| formula | symmetry | functional | remark | direct optical absorption onset E_onset at 1 μm⁻¹ [eV] | calculated E_onset − E_g [eV] | direct optical absorption onset E_onset at 10 μm⁻¹ [eV] | α_direct at λ = 589 nm [per μm] | ideal solar cell efficiency η (thickness L = 0.5 μm, direct absorption) [%] |
|---|---|---|---|---|---|---|---|---|
| CaTeO4 | #14 | r²SCAN shifted to the HSE06 gap | - | 3.84 | 0.34 | 4.99 | 0.00 | 0.3 |
| C8H4Cu3IN8 | C2/m | r²SCAN+rVV10 shifted to the HSE06 gap | - | 3.19 | 0.12 | 3.70 | 0.00 | 2.7 |
| magnesium nickel palladium fluoride (MgNiPdF6) | #102 | r²SCAN+U shifted to the HSE06 gap | - | 4.57 | 0.63 | 5.69 | 0.00 | 0.0 |
| lithium calcium chloride (Li2Ca3Cl8) | #64 | r²SCAN+rVV10 shifted to the HSE06 gap | - | 7.31 | 0.37 | 7.67 | 0.00 | 0.0 |
| La2IBr5 | #6 | r²SCAN+rVV10 shifted to the HSE06 gap | - | 4.33 | 0.15 | 4.46 | 0.00 | 0.0 |
| BaGeV2O8 | #12 | r²SCAN shifted to the HSE06 gap | - | 5.00 | 0.33 | 5.09 | 0.00 | 0.0 |
| RbNa2TiF6 | Pnnm | r²SCAN+U shifted to the HSE06 gap | - | 7.98 | 4.75 | 8.09 | 0.00 | 0.1 |
| rubidium potassium plutonium oxide (Rb2K3PuO6) | #12 | r²SCAN shifted to the HSE06 gap | - | 3.56 | 0.05 | 3.62 | 0.00 | 1.0 |
| Cs2TcCl5F | #107 | r²SCAN+rVV10 shifted to the HSE06 gap | - | 3.61 | 0.20 | 3.66 | 0.00 | 0.8 |
| CdCN2 | #166 | r²SCAN shifted to the HSE06 gap | - | 4.77 | 1.14 | 5.32 | 0.00 | 0.0 |
| C21H34O4SSi | #1 | r²SCAN+rVV10 shifted to the HSE06 gap | - | 4.99 | 0.04 | 5.35 | 0.00 | 0.0 |
| C25H28N2O12S2 | #1 | r²SCAN+rVV10 shifted to the HSE06 gap | - | 3.47 | 0.04 | 3.67 | 0.00 | 1.4 |
| cesium technetium hydride (Cs2TcH9) | #189 | r²SCAN shifted to the HSE06 gap | - | 5.87 | 0.13 | 6.05 | 0.00 | 0.0 |
| ErMn2O5 | Pbam | r²SCAN+U shifted to the HSE06 gap | 4f levels left out | 3.40 | 0.34 | 3.72 | 0.00 | 2.1 |
| Ag2AlBS4 | #82 | r²SCAN shifted to the HSE06 gap | - | 3.59 | 0.36 | 4.10 | 0.00 | 1.0 |
| PuHIBr | #160 | r²SCAN+rVV10 shifted to the HSE06 gap | - | 3.07 | 0.24 | 3.09 | 0.00 | 3.0 |
| Ag2HPO4 | #151 | r²SCAN shifted to the HSE06 gap | - | 3.58 | 0.65 | 4.34 | 0.00 | 1.2 |
| FePO4 | #82 | r²SCAN+U shifted to the HSE06 gap | - | 4.52 | 0.04 | 4.55 | 0.00 | 0.0 |
| zavaritskite (BiOF) | - | r²SCAN shifted to the HSE06 gap + spin-orbit coupling | - | 4.00 | 0.64 | 4.73 | 0.00 | 0.1 |
| potassium strontium uranium oxide (K2SrU2O7) | #139 | r²SCAN+U shifted to the HSE06 gap | - | 5.17 | 1.40 | 5.56 | 0.00 | 0.1 |
| C5HN7 | #14 | r²SCAN+rVV10 shifted to the HSE06 gap | - | 3.70 | 0.01 | 3.85 | 0.00 | 0.6 |
| Cs3As2F9 | #164 | r²SCAN shifted to the HSE06 gap | - | 4.89 | 0.09 | 5.00 | 0.00 | 0.0 |
| RaHAt | #129 | r²SCAN+rVV10 shifted to the HSE06 gap | - | 4.12 | 0.46 | 4.72 | 0.00 | 0.0 |
| NH4FePO4·H2O | #7 | r²SCAN+U+rVV10 shifted to the HSE06 gap | - | 4.25 | 0.19 | 7.30 | 0.00 | 0.0 |
| C18H14F4I2N4 | #12 | r²SCAN+rVV10 shifted to the HSE06 gap | - | 4.27 | 0.62 | 4.60 | 0.00 | 0.1 |
| TlCrMo2O8 | Pnma | r²SCAN+U shifted to the HSE06 gap | - | 4.27 | 0.02 | 4.79 | 0.00 | 0.0 |
| Fe2O(CO3)2 | P321 | r²SCAN+U shifted to the HSE06 gap | - | 4.32 | 0.01 | 4.54 | 0.00 | 0.0 |
| Sr3LuIrO6 | R-3c | r²SCAN shifted to the HSE06 gap | - | 3.90 | 0.14 | 4.22 | 0.00 | 0.1 |
| C12H12CuN2O6S | #15 | r²SCAN+rVV10 shifted to the HSE06 gap | - | 4.28 | 0.74 | 4.76 | 0.00 | 0.1 |
| Na2FeAlSi4O12 | C2 | r²SCAN+U shifted to the HSE06 gap | - | 4.34 | 0.01 | 4.73 | 0.00 | 0.0 |
| BaInBrCl2 | #11 | r²SCAN+rVV10 shifted to the HSE06 gap | - | 4.03 | 0.02 | 4.10 | 0.00 | 0.0 |
| Pb2CdO2F2 | #12 | r²SCAN+rVV10 shifted to the HSE06 gap | - | 3.47 | 0.16 | 4.26 | 0.00 | 1.3 |